DFT results

crystal  case  functional  remark  result
SiO₂(101) (α-cristobalite, 4.9 single silanols/nm²)  reaction O-Zr(MeCp)2(OMe)* + H2O → O-Zr(MeCp)2(OH)* + MeOH (co-reactant's ligand exchange; following O-H* + Zr(MeCp)2Me(OMe) → O-Zr(MeCp)2(OMe)* + CH4; the grafted Zr is bonded to one O of the surface), in-plane supercell area of 1.63 nm²  HSE06-D3(BJ)//r2SCAN+rVV10  -  position of the reacted slab's lowest empty electronic state relative to E_vac after release of any product gas -0.97 eV
(2×1)-reconstructed Ge(100) surface with each dimer atom capped by a single H  etch step (*Ge)2(*GeH)Ge• + CH2F2(g) → (*Ge)2(*GeH)GeF + CH2F(g) (the dangling bond taking F from CH2F2), simulation cell of 1.28 nm²  HSE06-D3(BJ)//r2SCAN+rVV10  its k-points omit Γ, so the gap may be too wide  bottom of the slab's unoccupied states relative to vacuum at the end of the step, with any evolved gas removed -3.66 eV
otherwise bare Si(001)-2×1  reaction CH3* + H* → CH4(g) (recombinative desorption) at facing atoms of two dimer rows (Si-CH3 and Ge-H), in-plane supercell area of 2.36 nm²  r2SCAN+rVV10  a bare dimer is flat rather than buckled in some state; its k-points omit Γ, so the gap may be too wide  position of the reacted slab's lowest empty electronic state relative to E_vac after release of any product gas -4.75 eV